{"compound": "monoclinic copper manganese oxide (Cu6Mn9O20)", "space_group": "C2/m, monoclinic", "system": "gap: HSE06, wavelength: 365, period: 100, width: 30, height: 150", "method": "Meep, on r2SCAN+U with the gap of HSE06", "polarization extinction ratio (PER) of the wire grid at 365 nm [dB]": 10.3, "365 nm transmittance as a wire-grid polarizer [%]": 71}
{"compound": "cubic perovskite strontium ferrate(IV)", "space_group": "Pm-3m, cubic", "method": "Meep, on r2SCAN", "polarization extinction ratio (PER) of the wire grid at 365 nm [dB]": 10.8, "365 nm transmittance as a wire-grid polarizer [%]": 54}
{"compound": "monoclinic AsCr2O8Y", "space_group": "Cm, monoclinic", "method": "Meep, on r2SCAN+U with the gap of HSE06", "polarization extinction ratio (PER) of the wire grid at 365 nm [dB]": 1.2, "365 nm transmittance as a wire-grid polarizer [%]": 93}
{"compound": "monoclinic lithium hafnium silicide (LiHf3Si3)", "space_group": "C2/m, monoclinic", "method": "Meep, on r2SCAN", "polarization extinction ratio (PER) of the wire grid at 365 nm [dB]": 32.8, "365 nm transmittance as a wire-grid polarizer [%]": 64}
{"compound": "tetragonal iron platinum oxide (FePtO4)", "space_group": "I41md, tetragonal", "method": "Meep, on r2SCAN+U", "polarization extinction ratio (PER) of the wire grid at 365 nm [dB]": 15.2, "365 nm transmittance as a wire-grid polarizer [%]": 73}
{"compound": "monoclinic intermetallic Li9SrAl3", "space_group": "C2/m, monoclinic", "method": "Meep, on r2SCAN", "polarization extinction ratio (PER) of the wire grid at 365 nm [dB]": 17.3, "365 nm transmittance as a wire-grid polarizer [%]": 62}
{"compound": "hexagonal intermetallic TmNi3Ga2", "space_group": "P6/mmm, hexagonal", "method": "Meep, on r2SCAN", "polarization extinction ratio (PER) of the wire grid at 365 nm [dB]": 24.7, "365 nm transmittance as a wire-grid polarizer [%]": 65}
{"compound": "monoclinic Bi2Se5Te", "space_group": "P21/m, monoclinic", "method": "Meep, on r2SCAN+D4 with the gap of HSE06", "polarization extinction ratio (PER) of the wire grid at 365 nm [dB]": 34.9, "365 nm transmittance as a wire-grid polarizer [%]": 64}
{"compound": "cubic holmium gallium sulfide (Ho4GaS3)", "space_group": "Pm-3m, cubic", "method": "Meep, on r2SCAN", "polarization extinction ratio (PER) of the wire grid at 365 nm [dB]": 13.5, "365 nm transmittance as a wire-grid polarizer [%]": 63}
{"compound": "orthorhombic iron cobaltite", "space_group": "Imma, orthorhombic", "method": "Meep, on r2SCAN+U with the gap of HSE06", "polarization extinction ratio (PER) of the wire grid at 365 nm [dB]": 3.5, "365 nm transmittance as a wire-grid polarizer [%]": 91}
{"compound": "orthorhombic intermetallic Y3IrGa3", "space_group": "Cmcm, orthorhombic", "system": "gap: HSE06, wavelength: 365, period: 100, width: 30, height: 150", "method": "Meep, on r2SCAN", "polarization extinction ratio (PER) of the wire grid at 365 nm [dB]": 19.6, "365 nm transmittance as a wire-grid polarizer [%]": 65}
{"compound": "cubic copper rhodium telluride (CuRh2Te4)", "space_group": "Fd-3m, cubic", "method": "Meep, on r2SCAN", "polarization extinction ratio (PER) of the wire grid at 365 nm [dB]": 21.8, "365 nm transmittance as a wire-grid polarizer [%]": 64}
{"compound": "hexagonal intermetallic Sc2Fe3Ir", "space_group": "P63/mmc, hexagonal", "method": "Meep, on r2SCAN", "polarization extinction ratio (PER) of the wire grid at 365 nm [dB]": 32.7, "365 nm transmittance as a wire-grid polarizer [%]": 66}
{"compound": "1T-titanium ditelluride", "method": "Meep, on r2SCAN+D4", "polarization extinction ratio (PER) of the wire grid at 365 nm [dB]": 28.2, "365 nm transmittance as a wire-grid polarizer [%]": 65}
{"compound": "orthorhombic strontium vanadium oxide (Sr3VO6)", "space_group": "Cmc21, orthorhombic", "method": "Meep, on r2SCAN with the gap of HSE06", "polarization extinction ratio (PER) of the wire grid at 365 nm [dB]": 0.1, "365 nm transmittance as a wire-grid polarizer [%]": 95}
{"compound": "tetragonal intermetallic FeCo3Al2", "space_group": "P4/mmm, tetragonal", "method": "Meep, on r2SCAN", "polarization extinction ratio (PER) of the wire grid at 365 nm [dB]": 26.4, "365 nm transmittance as a wire-grid polarizer [%]": 66}
{"compound": "hexagonal divanadium nitride", "method": "Meep, on r2SCAN", "polarization extinction ratio (PER) of the wire grid at 365 nm [dB]": 31.7, "365 nm transmittance as a wire-grid polarizer [%]": 67}
{"compound": "hexagonal vanadium diselenide", "space_group": "P-6m2, hexagonal", "method": "Meep, on r2SCAN+rVV10 with the gap of HSE06", "polarization extinction ratio (PER) of the wire grid at 365 nm [dB]": 28.2, "365 nm transmittance as a wire-grid polarizer [%]": 64}
{"compound": "trigonal yttrium nitride (Y5N4)", "space_group": "P-3m1, trigonal", "method": "Meep, on r2SCAN", "polarization extinction ratio (PER) of the wire grid at 365 nm [dB]": 12.2, "365 nm transmittance as a wire-grid polarizer [%]": 74}
{"compound": "L21 GaNbNi2", "method": "Meep, on r2SCAN", "polarization extinction ratio (PER) of the wire grid at 365 nm [dB]": 45.4, "365 nm transmittance as a wire-grid polarizer [%]": 61}
{"compound": "NaCl-type terbium monosulfide", "method": "Meep, on r2SCAN", "polarization extinction ratio (PER) of the wire grid at 365 nm [dB]": 1.5, "365 nm transmittance as a wire-grid polarizer [%]": 59}
{"compound": "Mg3Ag2Ga9", "space_group": "Immm", "method": "Meep, on r2SCAN", "polarization extinction ratio (PER) of the wire grid at 365 nm [dB]": 31.5, "365 nm transmittance as a wire-grid polarizer [%]": 79}
{"compound": "tetragonal yttrium aluminum telluride (Y5AlTe4)", "space_group": "I4/m, tetragonal", "method": "Meep, on r2SCAN", "polarization extinction ratio (PER) of the wire grid at 365 nm [dB]": 16.4, "365 nm transmittance as a wire-grid polarizer [%]": 69}
{"compound": "Sn2O3", "space_group": "P21/c", "method": "Meep, on r2SCAN with the gap of HSE06", "polarization extinction ratio (PER) of the wire grid at 365 nm [dB]": 3.2, "365 nm transmittance as a wire-grid polarizer [%]": 91}
{"compound": "cubic calcium iron titanium oxide (CaFe3Ti4O12)", "space_group": "Im-3, cubic", "method": "Meep, on r2SCAN+U with the gap of HSE06", "polarization extinction ratio (PER) of the wire grid at 365 nm [dB]": 6.2, "365 nm transmittance as a wire-grid polarizer [%]": 85}
{"compound": "NbMoTe4", "space_group": "P-6m2", "method": "Meep, on r2SCAN", "polarization extinction ratio (PER) of the wire grid at 365 nm [dB]": 39.9, "365 nm transmittance as a wire-grid polarizer [%]": 61}
{"compound": "lutetium cobaltite perovskite", "space_group": "Pnma, orthorhombic", "method": "Meep, on r2SCAN with the gap of HSE06", "polarization extinction ratio (PER) of the wire grid at 365 nm [dB]": 2.7, "365 nm transmittance as a wire-grid polarizer [%]": 92}
{"compound": "Fe11Ti5O24", "space_group": "P1", "method": "Meep, on r2SCAN+U with the gap of HSE06", "polarization extinction ratio (PER) of the wire grid at 365 nm [dB]": 6.9, "365 nm transmittance as a wire-grid polarizer [%]": 84}
{"compound": "tetragonal gallium aluminum antimonide (GaAlSb2)", "space_group": "P-4m2, tetragonal", "method": "Meep, on r2SCAN+rVV10 with the gap of HSE06", "polarization extinction ratio (PER) of the wire grid at 365 nm [dB]": 32.1, "365 nm transmittance as a wire-grid polarizer [%]": 59}
{"compound": "orthorhombic Gd3NSe3", "space_group": "Pnma, orthorhombic", "method": "Meep, on r2SCAN with the gap of HSE06", "polarization extinction ratio (PER) of the wire grid at 365 nm [dB]": 11.2, "365 nm transmittance as a wire-grid polarizer [%]": 80}
{"compound": "tetragonal intermetallic MgWIr2", "space_group": "P4/mmm, tetragonal", "method": "Meep, on r2SCAN", "polarization extinction ratio (PER) of the wire grid at 365 nm [dB]": 33.6, "365 nm transmittance as a wire-grid polarizer [%]": 66}
{"compound": "Sc5ZrC4", "space_group": "C2/m", "method": "Meep, on r2SCAN", "polarization extinction ratio (PER) of the wire grid at 365 nm [dB]": 19.3, "365 nm transmittance as a wire-grid polarizer [%]": 66}